| Crystal | Case | Method | Remark | Result |
|---|---|---|---|---|
| a-In–Ga–Zn–O with cation ratio In:Ga:Zn = 4:2:3 | O atom (bonded to 2 In, 1 Ga and 1 Zn; 2.82 Å from the defect) at an O vacancy holding one H (charge -1; as H on metal; the missing O was bonded to 1 In, 1 Ga and 2 Zn; nearest metals In at 1.4 Å, In at 2.1 Å, In at 2.1 Å, Zn at 3.0 Å and Ga at 3.4 Å) | r2SCAN meta-GGA | not checked against measurements; a learned potential made the glass; metals trap two of the electrons, and in HSE06 such forms are almost never as stable as charge +1; without the cell's charged background, about 0.2 eV higher per unit of positive charge; with the core hole its sign may differ | initial-state O 1s binding-energy shift (relative to its element's mean in the defect-free film) 0.63 eV; initial-state O 1s binding-energy shift (relative to the same atom without the defect) 0.06 eV |
| a free-standing (011) film of 8 cation layers cut from monoclinic (P21/c) HfO2 | with 1 H2O taken up on each face per 37 Å² cell | r²SCAN+rVV10 | not checked against measurements | mean bond length of O bound to 3 cations (at the surface) 2.10 Å; mean Bader charge of O bound to 3 cations (at the surface) -1.31 e; mean bond length of OH bound to 1 cation (at the surface) 1.95 Å; mean Bader charge of OH bound to 1 cation (at the surface) -0.66 e; mean bond length of OH bound to 2 cations (at the surface) 2.19 Å; mean Bader charge of OH bound to 2 cations (at the surface) -0.68 e |
| amorphous Ga-Zn oxide (Ga:Zn = 1:2) | O atom (bonded to 1 Ga and 3 Zn; 2.60 Å from the defect) at an O vacancy (charge +2; the missing O was bonded to 1 Ga and 3 Zn; nearest metals Ga at 2.1 Å, Zn at 2.2 Å, Zn at 2.4 Å, Zn at 3.1 Å and Zn at 3.1 Å) | r2SCAN meta-GGA | such values missed their lab check; a learned potential made the glass | quadrupole coupling C_Q of ¹⁷O -3.22 MHz; field-gradient asymmetry η 0.29 |
| amorphous In-Ga-Zn oxide (In:Ga:Zn = 5:1:3) | O atom (neighbours Zn at 2.05 Å (which has 4 O), In at 2.15 Å (6 O), In at 2.21 Å (5 O), In at 2.27 Å (6 O); 2.4 Å from the defect) at an O vacancy (charge +2; the missing O was bonded to 4 In; nearest metals In at 2.2 Å, In at 2.4 Å, In at 2.4 Å, In at 2.4 Å and Zn at 3.6 Å) | HSE06 ΔSCF on r²SCAN geometries | not checked against measurements; a learned potential made the glass; without the cell's charged background, about 0.2 eV higher per unit of positive charge | core-level O 1s binding-energy shift (relative to its element's mean in the defect-free film) 0.31 eV |